Computed values

LaZn2Ge2 (P4/nmm, #129) was studied in DFT (r2SCAN), where its real permittivity ε′ at 633 nm equals 0.00 and its imaginary dielectric function ε_2(633 nm) equals 29.